First-principles data

Task: estimate the r2SCAN+D4 result for a thin film exposing the (111) face of aluminum (thickness: approx. 12 Å) (remark: doubtful: the k-mesh, or the interpolation on it, may be too coarse).
Answer: near-Fermi-level density of states (DOS, window half-width ≈ 0.2 eV) 0.475 states/eV per atom

Q: What does DFT (PBE) give for CuSe2 in Pnnm?
A: The near-Fermi-level density of states (DOS, window half-width ≈ 0.2 eV) is 0.498 states/eV per atom.

Task: estimate the RPBE result for titanium monosilicide in Cmmm.
Answer: near-Fermi-level density of states (DOS, window half-width ≈ 0.2 eV) 0.592 states/eV per atom and mean Fermi speed 4.482 10⁵ m/s

Q: What does r2SCAN meta-GGA give for LaIrP(110) in I4₁md (5.8-Å-thick slab)?
A: The near-Fermi-level density of states (DOS, window half-width ≈ 0.2 eV) is 0.423 states/eV per atom.

Q: What does DFT (PBE) give for a (10-10) film of Co (about 11 Å thick, with Fe for the outermost Co)?
A: The near-Fermi-level density of states (DOS, window half-width ≈ 0.2 eV) is 1.007 states/eV per atom, the spin polarization near the Fermi level is -70.33 % and the largest atomic spin magnetic moment is 2.790 Bohr magnetons.

Q: What does DFT (PBEsol) give for ordered Ta₀.₅Nb₀.₅N(112̄0) in P6̄m2 (5.9-Å-thick slab)?
A: The near-Fermi-level density of states (DOS, window half-width ≈ 0.2 eV) is 0.626 states/eV per atom.

Q: What does DFT (PBEsol) give for a (001) film of ZrSi2 (about 9 Å thick, with Ti for the outermost Zr)?
A: The near-Fermi-level density of states (DOS, window half-width ≈ 0.2 eV) is 0.418 states/eV per atom.

Task: estimate the DFT (PBEsol) result for the (10-10) surface of TaW2 in P-3m1 (15.8 Å film).
Answer: near-Fermi-level density of states (DOS, window half-width ≈ 0.2 eV) 0.701 states/eV per atom